Computed values

α-Ba₂F₈Zr / r²SCAN / isochoric specific heat at 298 K: 0.461 J/(g K)
Te₂V₃ [I4/mmm, #139] / r2SCAN+rVV10 / formation energy: -0.26 eV/atom
BeTe₂Zn [I-42d, #122], holes / r2SCAN+SOC / Seebeck coefficient at 300 K (doping 1e+18 per cm³): 448 μV/K / Seebeck coefficient at 300 K (doping 1e+19 per cm³): 254 μV/K / Seebeck coefficient at 300 K (doping 1e+20 per cm³): 95 μV/K / Seebeck coefficient at 300 K (doping 1e+21 per cm³): 29 μV/K
CaTiO3 [Cmcm] / r²SCAN / nearest neighbours (Ti–O): 1.95 Å / nearest neighbours (Ca–O): 2.33 Å
AsPdY [Pnma, #62], holes / HSE06+SOC / Seebeck coefficient at 300 K (doping 1e+18 per cm³): 15 μV/K / Seebeck coefficient at 300 K (doping 1e+19 per cm³): 104 μV/K / Seebeck coefficient at 300 K (doping 1e+20 per cm³): 38 μV/K
C₄H₁₂CaO₁₀ [P-1, #2], holes / r2SCAN+SOC (remark: The holes are so heavy that they may hop rather than move in bands, which the calculation assumes) / Seebeck coefficient at 600 K (doping 1e+18 per cm³): 738 μV/K / Seebeck coefficient at 600 K (doping 1e+19 per cm³): 540 μV/K / Seebeck coefficient at 600 K (doping 1e+20 per cm³): 341 μV/K / Seebeck coefficient at 600 K (doping 1e+21 per cm³): 137 μV/K
rhombohedral barium bismuthate [R-3, #148], holes / r2SCAN+SOC (remark: The undoped crystal's own electrons and holes change the coefficient by 10 μV/K or more up to 10¹⁸ per cm³ at 300 K, up to 10²⁰ at 600 K and up to 10²⁰ at 900 K, and the second set's often at heavier doping and lower temperature too. Those values, of which some even have their sign reversed, hang on the gap, and on giving electrons and holes the same relaxation time. r2SCAN usually makes a gap too narrow. HSE06 gives these bands a gap of 0.67 eV) / highest power factor over relaxation time (300 K): 39 ×10¹⁰ W/(m K² s) / highest power factor over relaxation time (600 K): 63 ×10¹⁰ W/(m K² s) / highest power factor over relaxation time (900 K): 79 ×10¹⁰ W/(m K² s)
Ge₂La₃O₁₄SbZn₃ [P321, #150] / r²SCAN / nearest neighbours (Ge–O): 1.75 Å / nearest neighbours (Zn–O): 1.91 Å / nearest neighbours (Sb–O): 1.99 Å / nearest neighbours (La–O): 2.38 Å
ferroelectric lithium tantalate [R3c, #161], conduction electrons / r2SCAN+SOC / Seebeck coefficient at 300 K (doping 1e+18 per cm³): -656 μV/K / Seebeck coefficient at 300 K (doping 1e+19 per cm³): -459 μV/K / Seebeck coefficient at 300 K (doping 1e+20 per cm³): -274 μV/K / Seebeck coefficient at 300 K (doping 1e+21 per cm³): -128 μV/K
Cu2MgSiSe2S2 [Fmm2], at 300 K / r²SCAN / frequency below which heat is carried in 100 nm grains (50%): 49 cm-1 / frequency below which heat is carried in 100 nm grains (90%): 149 cm-1
ScSe₃Sn [Cmc2₁, #36], holes / r2SCAN+SOC (remark: The undoped crystal's own electrons and holes change the coefficient by 10 μV/K or more up to 10²¹ per cm³ at 300 K, up to 10²¹ at 600 K and up to 10²¹ at 900 K, and the second set's often at heavier doping and lower temperature too. Those values, of which some even have their sign reversed, hang on the overlap, and on giving electrons and holes the same relaxation time. r2SCAN can close a real gap. HSE06 gives these bands no gap) / Seebeck coefficient at 600 K (doping 1e+18 per cm³): 2 μV/K / Seebeck coefficient at 600 K (doping 1e+19 per cm³): 2 μV/K / Seebeck coefficient at 600 K (doping 1e+20 per cm³): 2 μV/K / Seebeck coefficient at 600 K (doping 1e+21 per cm³): -2 μV/K
Na₄O₃Sn [Cc, #9], holes / HSE06+SOC / highest power factor over relaxation time (300 K): 7.8 ×10¹⁰ W/(m K² s) / highest power factor over relaxation time (600 K): 16 ×10¹⁰ W/(m K² s) / highest power factor over relaxation time (900 K): 18 ×10¹⁰ W/(m K² s)
Na2Cu2TeO6 [C2/m], at 600 K / r²SCAN / median free path (heat carriers): 13 nm / median speed (heat carriers): 3.0 km/s / median lifetime (heat carriers): 3.2 ps
NP₃Sr₆ [R-3, #148] / r2SCAN+SOC (remark: The undoped crystal's own electrons and holes change the coefficient by 10 μV/K or more up to 10¹⁹ per cm³ at 900 K, and the second set's often at heavier doping and lower temperature too. Those values hang on the gap, and on giving electrons and holes the same relaxation time. r2SCAN usually makes a gap too narrow. HSE06 gives these bands a gap of 1.54 eV; The holes are so heavy that they may hop rather than move in bands, which the calculation assumes) / undoped Seebeck coefficient with scattering by density of states (900 K): -608 μV/K
strontium hydride bromide [P4/nmm, #129], T/K = 300 / r²SCAN / lattice thermal conductivity (a): 4.0 W/(m K) / lattice thermal conductivity (b): 4.0 W/(m K) / lattice thermal conductivity (c): 2.4 W/(m K)
HfNO₃Ta [P2₁, #4], T/K = 600 / r²SCAN / lattice thermal conductivity within one 100 nm grain (a): 4.4 W/(m K) / lattice thermal conductivity within one 100 nm grain (b): 5.3 W/(m K) / lattice thermal conductivity within one 100 nm grain (c): 4.4 W/(m K)
Br₆MnRb₄ [R-3c, #167] / r2SCAN+U+rVV10 / rms displacement along one axis at 298 K (Rb): 0.169 Å / rms displacement along one axis at 298 K (Mn): 0.134 Å / rms displacement along one axis at 298 K (Br): 0.151 Å
Mg₂N₈Si₅ [Cc, #9] / r²SCAN / refractive indices for light polarised (along b): 1.952 / refractive indices for light polarised (at θ = 13° from z and φ = 0° from x): 1.982 / refractive indices for light polarised (at θ = 77° from z and φ = 180° from x): 1.992
Ba₅Ga₆O₁₄ [Cmc2₁, #36] / r²SCAN / refractive indices for light polarised (along a): 1.860 / refractive indices for light polarised (along b): 1.842 / refractive indices for light polarised (along c): 1.845
Ag₂GeHgSe₂Te₂ [C2, #5] / HSE06+SOC / undoped Seebeck coefficient with scattering by density of states (300 K): -760 μV/K / undoped Seebeck coefficient with scattering by density of states (600 K): -397 μV/K / undoped Seebeck coefficient with scattering by density of states (900 K): -265 μV/K
As₂CaO₈Zr [I-4m2, #119], T/K = 600 / r²SCAN / frequency below which heat is carried in 100 nm grains (50%): 94 cm-1 / frequency below which heat is carried in 100 nm grains (90%): 240 cm-1
P₂Ru₂Sr [I4/mmm, #139] / r²SCAN / plasma energy (a): 4.0 eV / plasma energy (c): 3.4 eV
CsCl-type CuSc / r²SCAN / phonon energy below which half of the resistivity at 77 K lies: 8.0 meV
Ca₃O₈Ta₂ [C2/c, #15] / r²SCAN / electronic permittivity: 3.59 / ionic permittivity: 8.15 / refractive index: 1.89 / birefringence: 0.011 / reflectance below the gap: 0.095 / electronic polarisability: 20.2 Å³ per formula unit